Computed values

GaB5N3P3 (Amm2) by r2SCAN+rVV10 → mean atomic volume 13.2 Å³/atom
RhV2O5 (Cmcm) by PBE+U → lattice constant a 3.856 Å, unit-cell edge length b 9.878 Å, cell parameter along the c axis 10.06 Å